Calculations on boron incorporated on the carbon sublattice (B_C) (site 1 of 5) in C5Ta4V5W (space group #156) (20% B-doped) with r²SCAN+D3(BJ)-ATM yield a density of states N(E) averaged over approximately EF ± 0.4 eV of 0.434 states/eV per atom.
With r2SCAN, we obtain for tin incorporated on the antimony sublattice (Sn_Sb) (4-fold site) in InIr4Sb3Sr2 (space group #21) (on 1 of 9 sublattice sites) a density of states N(E) averaged over approximately EF ± 0.4 eV of 0.542 states/eV per atom.
Calculations on CGe4Si3 (space group #8) with HSE06 yield a computed bandgap energy of 0.0 eV.
Calculations on a neutral Ta-on-Sb antisite in TaPd9Sb2 (space group P4/mmm) (24-atom cell) with r2SCAN yield a density of states N(E) averaged over approximately EF ± 0.4 eV of 0.513 states/eV per atom.
Calculations on a two-dimensional (2D) nanosheet of Se8TiZr3 (space group #166) (number of layers: 1) with rev-vdW-DF2 yield an energy of cleavage of 0.3 J/m2.
Calculations on indium incorporated on the scandium sublattice (In_Sc) in N4Sc4Zr (space group #87) (on 1 of 16 sublattice sites) with r2SCAN yield a substitutional energy of 4.5 eV.
With PBEsol, we obtain for a neutral sulfur vacancy (Vac_S) in CsO8S2V (space group #147) (36 atoms/cell) an average displacement of first-nearest-neighbor atoms away from the defect site of 0.347 Å and a largest displacement of a host atom of 0.657 Å.
Calculations on CoNb2Ni3 (space group #194) with HSE06 yield a computed bandgap energy of 0.0 eV.
With PBEsol, we obtain for lithium incorporated on the silver sublattice (Li_Ag) in AgGa2Se4 (space group #111) (on 1 of 4 sublattice sites) a substitutional energy of -1.6 eV.
Calculations on CFe2ScSi (space group #63) with BLYP (remark: doubtful: it includes the strain energy of another functional's geometry) yield a heat of formation of -0.5 eV/atom.
With PBEsol, we obtain for Co2Ge3RhSc3 (space group #38) a B0 of 149 GPa.
Calculations on a neutral ruthenium vacancy (V_Ru) (next to 1 Al and 7 Ti) in AlRu6Ti5 (space group #71) (24-atom supercell, elemental reference states) with MACE-MPA-0 (machine-learned potential) yield a defect formation energy of 2.9 eV.
Calculations on the (11-20) surface plane of AlAsC2Nb4 (space group #187) (4.8 Å thick layer) with SevenNet-0 (machine-learned potential) yield a surface formation energy of 2.0 J/m2.
Calculations on neutral antisite arsenic on the indium sublattice (As_In) (next to 2 As and 2 P) in As5Ga3In5P3 (space group #25) (32 atoms/cell) with rVV10 yield a computed occupied-unoccupied gap of 0.000 eV.
Calculations on a neutral oxygen interstitial (O_i) in Mn2O6Ti (space group #162) (27 atoms/cell) with PBEsol+DMFT (remark: not the ground state) yield a largest paramagnetic-state d-shell local moment at long times of 2.894 μB and a largest instantaneous d-shell magnetic moment of 3.104 μB.
Calculations on neutral antisite copper on the silver sublattice (Cu_Ag) in AgCaCu4 (space group #216) (24 atoms/cell) with r2SCAN yield a density of states N(E) averaged over approximately EF ± 0.4 eV of 0.396 states/eV per atom.
With MS-PBEl, we obtain for AlLiMoOs (space group #216) (remark: doubtful: it includes the strain energy of another functional's geometry) a heat of formation of -0.3 eV/atom.
With r2SCAN, we obtain for the (100) surface of HgTlCl (space group P4/nmm) (4.4 Å film) a slab thickness between the outermost nuclei of 2.402 Å and a min. internuclear distance of 2.933 Å.
With Stillinger-Weber (force field), we obtain for HgZn4STe4 (space group R3m) (remark: without LO-TO splitting) a highest-frequency Γ mode without LO–TO splitting of 394 cm^-1.
Calculations on Al3BNP3 (space group #8) with PET-OMAD-S+D3(BJ) (machine-learned potential) yield a heat of formation of -0.4 eV/atom.
With HSE06, we obtain for the (100) surface plane of FeS2Tl (space group #12) (5.0 Å thick layer) (remark: doubtful: it includes the strain energy of another functional's geometry) a surface formation energy of -0.5 J/m2.
Calculations on the (100) surface of VCoNi2Si5 (space group Imm2) (7.6 Å film) with r2SCAN yield a WF of 4.8 eV.
Calculations on a neutral Te vacancy (site 2 of 2) in La6Sb2AsTe3 (space group P-1) (36-atom cell) with HSE06 yield a density of states N(E) averaged over approximately EF ± 0.4 eV of 0.385 states/eV per atom.
With HSE06, we obtain for a neutral yttrium vacancy (V_Y) (site 2 of 2) in BiC2SnY4 (space group #187) (32-atom supercell, elemental reference states) (remark: doubtful: it includes the strain energy of another functional's geometry) a defect formation energy of 5.4 eV.
Calculations on the (10-10) surface plane of BHf4In2N (space group #164) (14.4 Å thick layer) with PBEsol yield a density of states N(E) averaged over approximately EF ± 0.2 eV of 0.561 states/eV per atom.
Calculations on the (110) surface plane of barium hexaboride (space group #221) (9.0 Å thick layer) with vdW-DF3-opt1 yield a WF of 4.8 eV. In experiments on BaB6 (Pm-3m), the work function is 3.45 eV (thermionic emission).
With HSE06, we obtain for a neutral molybdenum vacancy (V_Mo) (next to 4 Al, 2 Cu and 8 Mo) in Al2CuMo5 (space group #115) (32 atoms/cell) a density of states N(E) averaged over approximately EF ± 0.4 eV of 0.430 states/eV per atom.
With HSE06, we obtain for a neutral silicon interstitial (Si_i) in Al4SiSr2Zn3 (space group #115) (30 atoms/cell) a density of states N(E) averaged over approximately EF ± 0.4 eV of 0.266 states/eV per atom.
With r²SCAN+D3(BJ), we obtain for a two-dimensional (2D) nanosheet of BiSiTe3 (space group #148) (number of layers: 1) a CBM depth below vacuum of 3.8 eV.
With HSE06, we obtain for the (110) surface plane of Sc3Se (space group #82) (7.8 Å thick layer) (remark: doubtful: it includes the strain energy of another functional's geometry) a surface formation energy of 1.0 J/m2.
With mBEEF, we obtain for a neutral nickel vacancy (V_Ni) (next to 4 Al, 3 Ni and 4 Ta) in Al6NbNi3Ta2 (space group #8) (36 atoms/cell) a density of states N(E) averaged over approximately EF ± 0.4 eV of 0.635 states/eV per atom.
Calculations on Heusler AlCu2Hf (space group #225) with SOGGA yield a density of states N(E) averaged over approximately EF ± 0.4 eV of 0.297 states/eV per atom.